First-principles data

Within DFT (PBEsol), cubic perovskite potassium metaniobate ([001] axis strained by +1%, remaining dimensions unchanged) is found to have a median energy of optical excitations of 4.996 eV, an elastic strain energy of 1.457 meV per atom and a uniaxial stress (tension positive) of 3.942 GPa.

rhombohedral silver bismuth diselenide (at a pressure of 6 GPa) was studied in WC, where its median energy of optical excitations equals 2.197 eV.

chalcopyrite cadmium germanium diphosphide (I4̄2d) ((110) plane strained biaxially by +2.4%) was studied in LAK, where its median energy of optical excitations equals 4.157 eV, its elastic strain energy equals 11.37 meV per atom and its direction-averaged in-plane stress σip (positive for tension) equals 3.189 GPa.

Within DFT (PBEsol), orthorhombic niobia (Pnma) is found to have a median energy of optical excitations of 6.872 eV.

SrW2Se6 (C2/m) was studied in r2SCAN meta-GGA, where its median energy of optical excitations equals 2.371 eV.

BaSiO3 (P212121) (+1.2% biaxial strain in the (001) plane) was studied in r2SCAN meta-GGA, where its median energy of optical excitations equals 11.88 eV, its elastic strain energy equals 1.640 meV per atom and its direction-averaged in-plane stress σip (positive for tension) equals 1.594 GPa.

monoclinic ordered GeTe₀.₅S₁.₅ (C2) was studied in DFT (PBEsol), where its median energy of optical excitations equals 4.490 eV.

Within mBJ, CsICl6 (R-3) (-4.5% biaxial strain in the (0001) plane) is found to have a median energy of optical excitations of 5.327 eV.

β-GaSe (P63/mmc) was studied in r2SCAN+D3(BJ), where its median energy of optical excitations equals 5.113 eV.

Within r2SCAN meta-GGA, cinnabar mercury(II) telluride ([0001] axis strained uniaxially by -3.6%) is found to have a median energy of optical excitations of 2.965 eV, an elastic strain energy of 4.007 meV per atom and a uniaxial stress (tension positive) of -1.056 GPa.

cubic B3 N4 Sc1 (P4̄3m) (ordered variant in P4̄3m) was studied in r2SCAN meta-GGA, where its median energy of optical excitations equals 8.886 eV.

Within G0W0+BSE, NiAs-type baria is found to have a median energy of optical excitations of 7.027 eV.

Within r2SCAN meta-GGA, hexagonal dilithium peroxide ([11̄00] axis strained uniaxially by -1.5%) is found to have a median energy of optical excitations of 10.50 eV, an elastic strain energy of 1.055 meV per atom and a uniaxial stress (tension positive) of -2.638 GPa.

Within G0W0+BSE, orthorhombic trifluoroarsine (Ama2) is found to have a median energy of optical excitations of 11.40 eV.

Within r2SCAN meta-GGA, trigonal Co1 H6 Na1 Rb2 (P3̄m1) ([0001], [11̄00] shear strain component = +1.2%) is found to have a median energy of optical excitations of 6.837 eV, an elastic strain energy of 0.039 meV per atom and a shear stress component of 0.062 GPa.

Within r2SCAN+D3(BJ), tetragonal sodium hydroselenide (P4/nmm) (keeping the NaHS lattice) is found to have a median energy of optical excitations of 7.134 eV.